{"formula": "tetragonal Ni3CuZn4", "sg": "P4/mmm, no. 123", "case": "(2 0 1) facet", "xc": "RPBE", "remark": "relaxed again to a volume 8% larger than its try's", "H adsorption energy (RPBE) [eV]": -0.35, "energy of adsorption of CH3 (GGA-RPBE) [eV]": 1.07, "ΔE_H* − ΔE_CH3* from RPBE [eV]": -1.42}
{"formula": "Ca4Y7Bi4NbS8", "sg": "P3m1", "case": "(01-11) surface", "xc": "RPBE", "H adsorption energy (RPBE) [eV]": -0.11}
{"formula": "antifluorite Mg2Sn", "sg": "Fm-3m, no. 225", "case": "(1 0 0) facet", "xc": "RPBE", "H adsorption energy (RPBE) [eV]": 0.48, "S adsorption energy (RPBE) [eV]": -1.26, "RPBE adsorption energy of H relative to that of S [eV]": 1.73}
{"formula": "tetragonal Ti3TaC4", "sg": "I4/mmm, no. 139", "xc": "RPBE", "H adsorption energy (RPBE) [eV]": -0.18}
{"formula": "orthorhombic Zr4Pt13Au3", "sg": "Pmm2, no. 25", "case": "(0 0 1) facet", "xc": "RPBE", "H adsorption energy (RPBE) [eV]": -0.06, "energy of adsorption of OH (GGA-RPBE) [eV]": 0.81, "ΔE_H* − ΔE_OH* from RPBE [eV]": -0.87}
{"formula": "SnTe3", "sg": "P4/mmm", "case": "(001) surface", "xc": "RPBE", "H adsorption energy (RPBE) [eV]": 0.34, "energy of adsorption of OH (GGA-RPBE) [eV]": 0.63, "ΔE_H* − ΔE_OH* from RPBE [eV]": -0.29}
{"formula": "rhombohedral Ag2MnCrSe4", "sg": "R3m, no. 160", "case": "(01-18) facet, slab: large", "xc": "RPBE", "H adsorption energy (RPBE) [eV]": 0.40, "energy of adsorption of CO (GGA-RPBE) [eV]": -0.64, "ΔE_H* − ΔE_CO* from RPBE [eV]": 1.05}
{"formula": "trigonal TiCu2P2", "sg": "P-3m1, no. 164", "case": "(01-11) facet, slab: large", "xc": "RPBE", "H adsorption energy (RPBE) [eV]": 0.61, "energy of adsorption of CO (GGA-RPBE) [eV]": -0.54, "ΔE_H* − ΔE_CO* from RPBE [eV]": 1.14}